DFT results

harmonic transition-state theory on optB88-vdW//rev-vdW-DF2 predicts that AlHCl2* → AlCl2* + H* on Ru(0001) (remark: the same calculation in rev-vdW-DF2 missed its lab check on barriers) has a log10 k$_{fwd}$ (s⁻¹) at 200 °C of 12.7, a log10 k$_{fwd}$ (s⁻¹) at 300 °C of 12.9, a log10 k$_{fwd}$ (s⁻¹) at 400 °C of 13.0, a log10(k$_{rev}$/s⁻¹) at 300 °C, per site at unit coverages of 13.1 and a log₁₀ of the surface reaction probability per collision from the gas phase at 300 °C of 0.0. r2SCAN with semicore states gives a Ga atom (bonded to 5 O at 1.86 to 2.04 Å) in amorphous In-Ga oxide (In:Ga = 1:1) (defect-free, quenched sample 4) (remark: such values missed their lab check; a learned potential made the glass) a C_Q(⁷¹Ga) of 7.0 MHz. r2SCAN+rVV10//rev-vdW-DF2 predicts that the reaction SiClF2* → SiF2* + Cl* on Ru/Si-terminated CsCl-type RuSi(110) (remark: not checked against measurements) has a Δ$_r$E for separately adsorbed species of 0.58 eV. PBEsol + Boltzmann transport with a constant relaxation time predicts that B32 CdLi (relaxed using the r2SCAN functional) (remark: the same calculation in r2SCAN missed its lab check on Hall coefficients for a constant mean free path) has an ordinary R$_H$ (295 K, B → 0) of 1.22 ×10⁻¹⁰ m³/C. ωB97M-V//r2SCAN+rVV10 gives the reaction O-H* + Hf(NMe2)4 → O-Hf(NMe2)3* + HNMe2 (Hf(NMe2)4 = tetrakis(dimethylamido)hafnium) at a full inhibitor layer of pivalic acid (bound by tBuCOOH + OH* → C5H9O2* + H2O; 2.8 per nm²) on amorphous SiO$_2$ surface bearing 4.1 OH groups per nm² (1.45 nm² supercell) (remark: not checked against measurements; an unconfirmed saddle; one patch of a glass that a learned potential made; the slab has a lower form) a ΔE$_{TS}$ (vs. separated reactants) of -0.65 eV and an energy barrier with respect to the adsorbed state of 0.20 eV. HSE06 on r2SCAN geometries gives a Zn atom (bonded to 5 O; to 4 O without the defect; 2.44 Å from the defect) at interstitial H (charge -1; as a hydroxyl; nearest metals Zn at 2.4 Å, In at 2.5 Å, In at 2.5 Å, In at 2.6 Å and In at 2.9 Å) in amorphous In-Ga-Zn-O (In:Ga:Zn = 2:3:1) (remark: such values missed their lab check; a learned potential made the glass; metals trap two of the electrons, and in HSE06 such forms are almost never as stable as charge +1; includes a lasting rearrangement of the glass; the sign means little, as η is near 1) a ⁶⁷Zn quadrupole coupling constant (C_Q) of -18.2 MHz. r2SCAN+rVV10 predicts that tetragonal (P42/nmc) ZrO$_2$ doped with 6.25 at.% Ge (cation basis) (+3% biaxial strain relative to the polar phase's (111) plane, lowest-energy orientation for this phase, one Zr$_{30}$Ge$_2$O$_{64}$ SQS cell) (remark: not checked against measurements; the tetragonal cell is distorted, and is tetragonal only on average) has a shortest edge length of the pseudo-cubic unit cell of 5.106 angstrom, an intermediate pseudocubic lattice constant of 5.144 angstrom and a pseudocubic long-axis length of 5.273 angstrom. CCSD(T)//ωB97X-D3(BJ) predicts that the gas-phase dissociative electron attachment e⁻ + Ge(O)Me2 → GeMe2 + O⁻ (remark: not checked against measurements; a structure keeps a stray imaginary mode) has a thermochemical threshold at 0 K of 3.47 eV.